Simulation summary

crystal, symmetry, system, theory, remark, result
trigonal C3TaW3Zr2, P3m1, -, HSE06, -, calculated band gap 0.00 eV
TbRu2B2, I4/mmm, -1% uniaxial strain along [110], PET-OMat-S (machine-learned potential), without LO-TO splitting, highest zone-center phonon 576 cm⁻¹